DFT results

Cr2CoC in Pnma
functional: r2SCAN meta-GGA
remark: doubtful: it includes the strain energy of another functional's geometry
formation energy: 0.1 eV per atom

Be1 Ge1 Sb2 in I-42d
functional: GGA-PBEsol
formation energy: 0.1 eV per atom

Au6 Pd2 Ta1 in C2/m
functional: MACE-MPA-0 (machine-learned potential)
formation energy: -0.1 eV per atom

Ta6Mo5Co in Immm
functional: HSE06 hybrid DFT
formation energy: -0.2 eV per atom

Al1 In1 Te3 in R3m
functional: optB88-vdW
formation energy: -0.3 eV per atom

Co7 Nb5 Ta1 in R3m
functional: r2SCAN meta-GGA
formation energy: -0.1 eV per atom

ordered Hf0.5Ti1.5VSi2Ge in Pmm2
functional: PET-OMat-S (machine-learned potential)
formation energy: -0.4 eV per atom

Ti3FeRu5Si3 in Imm2
functional: r2SCAN+rVV10
formation energy: -0.9 eV per atom

Ge3 Ni2 Zr1 in I4/mmm
functional: rev-vdW-DF2
remark: doubtful: it includes the strain energy of another functional's geometry
formation energy: -0.5 eV per atom

Hf1 Po1 in P63/mmc
functional: PET-MAD-S 1.6 (machine-learned potential)
formation energy: -0.2 eV per atom

Zr4AuAg in P4/mmm
functional: optB86b-vdW
remark: doubtful: it includes the strain energy of another functional's geometry
formation energy: -0.3 eV per atom

TaMoSe4 in Cm, sheet, 1 layer
functional: BEEF-vdW
remark: doubtful: it includes the strain energy of another functional's geometry
formation energy: -0.6 eV per atom

Ti3Cu2AgS8 in R-3m
functional: r2SCAN meta-GGA
formation energy: -1.1 eV per atom

alpha-TiCl3 in R-3
functional: PET-OMat-S (machine-learned potential)
remark: doubtful: it includes the strain energy of another functional's geometry
formation energy: -1.8 eV per atom
expt.: formation enthalpy = -172.5 kcal/mol (BiI3 type, 298 K)

Cu1 Si4 Zr2 in Cmcm
functional: PET-OMat-S (machine-learned potential)
formation energy: -0.6 eV per atom

Ta3Zn2N in P4132
functional: r2SCAN+D3(BJ)
formation energy: -0.6 eV per atom

YNiIn2 in Cmcm
functional: DFT-LDA
remark: doubtful: it includes the strain energy of another functional's geometry
formation energy: -0.5 eV per atom

ordered Sc0.1Ga0.1Al0.8N in Cm
functional: LAK
remark: doubtful: it includes the strain energy of another functional's geometry
formation energy: -1.5 eV per atom

Sc4InSnC2 in P-6m2
functional: r2SCAN+SOC
remark: doubtful: it includes the strain energy of another functional's geometry
formation energy: -0.8 eV per atom

Ge2 Mn1 Rh1 Sr1 in I-4m2
functional: SevenNet-l3i5 (machine-learned potential)
formation energy: -0.5 eV per atom

ordered PbSnS0.5Te1.25Se0.25 in P2/m
functional: GGA-PBEsol
formation energy: -0.4 eV per atom

Ba2AuCu in R3m
functional: GGA-PBEsol
formation energy: -0.4 eV per atom

Ge5S2Se2Te in Cm
functional: DFT-LDA
remark: doubtful: it includes the strain energy of another functional's geometry
formation energy: -0.2 eV per atom

Cl6 Nb1 Rb1 in R-3
functional: HSE06 hybrid DFT
formation energy: -1.6 eV per atom